Simulation summary

the zirconium titanium antimonide ZrTi3Sb4 [#146] was studied in r2SCAN, where its 4d orbital population per Zr atom (occupied states) equals 3.4, its centroid of the occupied Zr 4d PDOS (E_F = 0) equals -2.27 eV, its 3d orbital population per Ti atom (occupied states) equals 3.0, its centroid of the occupied Ti 3d PDOS (E_F = 0) equals -1.56 eV, its 5s orbital population per Sb atom (occupied states) equals 1.6 and its centroid of the occupied Sb 5s PDOS (E_F = 0) equals -9.91 eV. WFePt2 [Pmmm] was studied in r2SCAN, where its 5d orbital population per W atom (occupied states) equals 5.0, its centroid of the occupied W 5d PDOS (E_F = 0) equals -3.43 eV, its 3d orbital population per Fe atom (occupied states) equals 6.6, its centroid of the occupied Fe 3d PDOS (E_F = 0) equals -3.41 eV, its 5d orbital population per Pt atom (occupied states) equals 8.9 and its centroid of the occupied Pt 5d PDOS (E_F = 0) equals -4.55 eV. Within r2SCAN+rVV10, the rubidium actinium plutonium sulfide Rb3Ac3PuS8 [#166] is found to have a 5f orbital population per Pu atom (occupied states) of 5.0, a centroid of the occupied Pu 5f PDOS (E_VBM = 0) of -1.16 eV, a 3p orbital population per S atom (occupied states) of 4.7 and a centroid of the occupied S 3p PDOS (E_VBM = 0) of -1.44 eV. intermetallic Ru5AuAl6 [#71] was studied in r2SCAN, where its 4d orbital population per Ru atom (occupied states) equals 7.7, its centroid of the occupied Ru 4d PDOS (E_F = 0) equals -2.10 eV, its 5d orbital population per Au atom (occupied states) equals 9.5, its centroid of the occupied Au 5d PDOS (E_F = 0) equals -5.93 eV, its 3p orbital population per Al atom (occupied states) equals 2.0 and its centroid of the occupied Al 3p PDOS (E_F = 0) equals -3.93 eV. the thallium yttrium uranium selenide Tl2YUSe4 [#10] was studied in r2SCAN+rVV10, where its 6s orbital population per Tl atom (occupied states) equals 1.9, its centroid of the occupied Tl 6s PDOS (E_VBM = 0) equals -5.88 eV, its 6p orbital population per Tl atom (occupied states) equals 0.9, its 4d orbital population per Y atom (occupied states) equals 1.8, its 6d orbital population per U atom (occupied states) equals 2.0 and its 5f orbital population per U atom (occupied states) equals 3.1. Within r2SCAN, Zn11Sn [I41/amd] is found to have a 3d orbital population per Zn atom (occupied states) of 10, a centroid of the occupied Zn 3d PDOS (E_F = 0) of -7.91 eV, a 5s orbital population per Sn atom (occupied states) of 2.0, a centroid of the occupied Sn 5s PDOS (E_F = 0) of -7.04 eV, a 5p orbital population per Sn atom (occupied states) of 3.1 and a centroid of the occupied Sn 5p PDOS (E_F = 0) of -3.66 eV. the lanthanum nickel gold germanide LaNiAuGe2 [#119] was studied in r2SCAN, where its 5d orbital population per La atom (occupied states) equals 2.2, its centroid of the occupied La 5d PDOS (E_F = 0) equals -2.66 eV, its 4f orbital population per La atom (occupied states) equals 0.2, its centroid of the occupied La 4f PDOS (E_F = 0) equals -2.00 eV, its 3d orbital population per Ni atom (occupied states) equals 8.9 and its centroid of the occupied Ni 3d PDOS (E_F = 0) equals -1.47 eV. Within r2SCAN, BaRh2AsP [#63] is found to have a 5p orbital population per Ba atom (occupied states) of 6.0, a centroid of the occupied Ba 5p PDOS (E_F = 0) of -14.23 eV, a 4d orbital population per Rh atom (occupied states) of 8.3, a centroid of the occupied Rh 4d PDOS (E_F = 0) of -3.61 eV, a 4s orbital population per As atom (occupied states) of 1.7 and a centroid of the occupied As 4s PDOS (E_F = 0) of -11.88 eV. Within r2SCAN, intermetallic LaNiPdSn2 [#129] is found to have a 4d orbital population per Pd atom (occupied states) of 9.3, a centroid of the occupied Pd 4d PDOS (E_F = 0) of -3.49 eV, a 5s orbital population per Sn atom (occupied states) of 1.4, a centroid of the occupied Sn 5s PDOS (E_F = 0) of -7.72 eV, a 5p orbital population per Sn atom (occupied states) of 2.8 and a centroid of the occupied Sn 5p PDOS (E_F = 0) of -2.90 eV. the barium vanadium tungsten oxide BaVWO6 [#5] was studied in r2SCAN+U, where its 2p orbital population per O atom (occupied states) equals 4.9 and its centroid of the occupied O 2p PDOS (E_VBM = 0) equals -3.65 eV. Within r2SCAN, Ti3VC3 [Cmcm] is found to have a 3d orbital population per Ti atom (occupied states) of 2.8, a centroid of the occupied Ti 3d PDOS (E_F = 0) of -2.81 eV, a 3d orbital population per V atom (occupied states) of 3.7, a centroid of the occupied V 3d PDOS (E_F = 0) of -2.20 eV, a 2p orbital population per C atom (occupied states) of 3.4 and a centroid of the occupied C 2p PDOS (E_F = 0) of -3.47 eV. Within r2SCAN+rVV10, GeI3Br [#31] is found to have a 4s orbital population per Ge atom (occupied states) of 1.3, a centroid of the occupied Ge 4s PDOS (E_VBM = 0) of -9.42 eV, a 4p orbital population per Ge atom (occupied states) of 2.2, a 5p orbital population per I atom (occupied states) of 5.1, a centroid of the occupied I 5p PDOS (E_VBM = 0) of -1.51 eV and a 4p orbital population per Br atom (occupied states) of 5.2. K7Pt4(CN)16·6H2O [#2] was studied in r2SCAN+rVV10, where its 3p orbital population per K atom (occupied states) equals 6.0, its centroid of the occupied K 3p PDOS (E_F = 0) equals -12.22 eV, its 5d orbital population per Pt atom (occupied states) equals 8.5, its centroid of the occupied Pt 5d PDOS (E_F = 0) equals -4.32 eV, its 2p orbital population per C atom (occupied states) equals 2.6 and its centroid of the occupied C 2p PDOS (E_F = 0) equals -4.46 eV. Within r2SCAN, the palladium antimonide Pd5Sb2 [#12] is found to have a 4d orbital population per Pd atom (occupied states) of 9.4, a centroid of the occupied Pd 4d PDOS (E_F = 0) of -3.07 eV, a 5s orbital population per Sb atom (occupied states) of 1.6, a centroid of the occupied Sb 5s PDOS (E_F = 0) of -10.29 eV, a 5p orbital population per Sb atom (occupied states) of 3.2 and a centroid of the occupied Sb 5p PDOS (E_F = 0) of -4.49 eV. intermetallic LaMgZnIn2 [#119] was studied in r2SCAN, where its 5d orbital population per La atom (occupied states) equals 2.2, its centroid of the occupied La 5d PDOS (E_F = 0) equals -1.82 eV, its 4f orbital population per La atom (occupied states) equals 0.1, its centroid of the occupied La 4f PDOS (E_F = 0) equals -1.21 eV, its 3d orbital population per Zn atom (occupied states) equals 10 and its centroid of the occupied Zn 3d PDOS (E_F = 0) equals -7.38 eV. AlTeSe4 [#10] was studied in r2SCAN+rVV10, where its 3p orbital population per Al atom (occupied states) equals 1.8, its 5s orbital population per Te atom (occupied states) equals 1.8, its centroid of the occupied Te 5s PDOS (E_F = 0) equals -12.04 eV, its 5p orbital population per Te atom (occupied states) equals 3.2, its 4p orbital population per Se atom (occupied states) equals 4.4 and its centroid of the occupied Se 4p PDOS (E_F = 0) equals -2.44 eV. BaRhCuSb2 [P4/nmm] was studied in r2SCAN, where its 5p orbital population per Ba atom (occupied states) equals 6.0, its centroid of the occupied Ba 5p PDOS (E_F = 0) equals -13.62 eV, its 4d orbital population per Rh atom (occupied states) equals 8.6, its centroid of the occupied Rh 4d PDOS (E_F = 0) equals -2.34 eV, its 3d orbital population per Cu atom (occupied states) equals 9.8 and its centroid of the occupied Cu 3d PDOS (E_F = 0) equals -3.27 eV. (C6H4S4)(C6O2I4) [P-1] was studied in r2SCAN+rVV10, where its 3p orbital population per S atom (occupied states) equals 3.7, its centroid of the occupied S 3p PDOS (E_VBM = 0) equals -5.19 eV, its 5p orbital population per I atom (occupied states) equals 4.9 and its centroid of the occupied I 5p PDOS (E_VBM = 0) equals -2.91 eV. Within r2SCAN, Sm4Si2O7S3 [#141] is found to have a 3p orbital population per S atom (occupied states) of 4.8 and a centroid of the occupied S 3p PDOS (E_VBM = 0) of -1.55 eV. intermetallic YPtZn2 [#63] was studied in r2SCAN, where its 4d orbital population per Y atom (occupied states) equals 2.4, its centroid of the occupied Y 4d PDOS (E_F = 0) equals -2.63 eV, its 5d orbital population per Pt atom (occupied states) equals 9.2, its centroid of the occupied Pt 5d PDOS (E_F = 0) equals -3.50 eV, its 3d orbital population per Zn atom (occupied states) equals 10 and its centroid of the occupied Zn 3d PDOS (E_F = 0) equals -7.36 eV. TiS3 [Cmcm] was studied in r2SCAN+rVV10, where its 3d orbital population per Ti atom (occupied states) equals 2.7, its centroid of the occupied Ti 3d PDOS (E_VBM = 0) equals -2.76 eV, its 3p orbital population per S atom (occupied states) equals 4.4 and its centroid of the occupied S 3p PDOS (E_VBM = 0) equals -3.53 eV. Within r2SCAN+U, the strontium iron tin oxide Sr3FeSn2O9 [#164] is found to have a 2p orbital population per O atom (occupied states) of 5.2 and a centroid of the occupied O 2p PDOS (E_F = 0) of -2.42 eV. Within r2SCAN, C40 TaGe2 is found to have a 5d orbital population per Ta atom (occupied states) of 4.2, a centroid of the occupied Ta 5d PDOS (E_F = 0) of -2.91 eV, a 4s orbital population per Ge atom (occupied states) of 1.3, a centroid of the occupied Ge 4s PDOS (E_F = 0) of -9.07 eV, a 4p orbital population per Ge atom (occupied states) of 2.7 and a centroid of the occupied Ge 4p PDOS (E_F = 0) of -4.37 eV. Within r2SCAN, LaPtGe3 [P2/m] is found to have a 4s orbital population per Ge atom (occupied states) of 1.4, a centroid of the occupied Ge 4s PDOS (E_F = 0) of -8.82 eV, a 4p orbital population per Ge atom (occupied states) of 2.7 and a centroid of the occupied Ge 4p PDOS (E_F = 0) of -3.41 eV.